* pristine W(110), (cyclopentadienyl)tris(dimethylamido)zirconium adsorbed on a full inhibitor layer of (dimethylamino)trimethylsilane (bound by SiMe3(NMe2) → SiC5H14N* + ½ H2; 2.0 per nm²), cell footprint 1.48 nm², gas pressure set to 10 Pa: transition-state theory on r2SCAN+rVV10 (remark: not checked against measurements; with estimated vibrations) log10 θ_eq of the intact molecule at 250 °C, neglecting reactions -8.6
* pristine Ru(0001), reaction Ru(EtCp)2 → C14H17Ru* + H* (by C-H scission; Ru(EtCp)2 = bis(ethylcyclopentadienyl)ruthenium) at a full inhibitor layer of butyltrihydroxysilane (bound by Si(nBu)(OH)3 → SiC4H11O3* + ½ H2; 5.1 per nm²), supercell area of 1.57 nm²: optB88-vdW//r2SCAN+rVV10 (remark: not checked against measurements; from a constrained structure, not a true saddle) apparent activation energy relative to the separated reactants 4.46 eV, activation barrier from the adsorbed state 5.34 eV, ΔE‡ shift of the TS level by the inhibitor (inhibited − uninhibited, best site on each) 6.14 eV
* pristine amorphous HfO2, reaction Ru(tmm)(CO)3 → Ru(tmm)(CO)2* + CO (Ru(tmm)(CO)3 = tricarbonyl(trimethylenemethane)ruthenium) at a full inhibitor layer of aniline (bound by aniline → C6H6N* + H*; 1.7 per nm²), less one molecule per cell,, cell footprint 1.19 nm², gas pressure set to 10 Pa: transition-state theory on r2SCAN+rVV10 (remark: not checked against measurements; one patch of a glass that a learned potential made; the reference layer relaxed to a lower form; with estimated vibrations) 250 °C desorption rate constant of the gaseous product, as log10(k/s⁻¹) 11.2, log10 of the probability of reaction per gas-surface collision at 250 °C -8.6
* methylated amorphous SiO2 as a model for SiOCH, with 2.8 Si–CH3 nm⁻² and 1.4 OH nm⁻², reaction O-[C3H9Si]* + Cu(hfac)2 → O-Cu(hfac)* + [C3H9Si]hfac (Cu(hfac)2 = bis(hexafluoroacetylacetonato)copper) at a full inhibitor layer of (dimethylamino)trimethylsilane (bound by SiMe3(NMe2) + H* → SiC3H9* + C2H7N; 0.7 per nm²), cell footprint 1.45 nm², gas pressure set to 10 Pa: transition-state theory on optB88-vdW//r2SCAN+rVV10 (remark: not checked against measurements; an unconfirmed saddle; crowded by its periodic images; one patch of a glass that a learned potential made; the slab may have a lower form; with estimated vibrations) log10 of the surface reaction rate constant relative to the adsorbed state, k in s⁻¹, T = 250 °C -7.6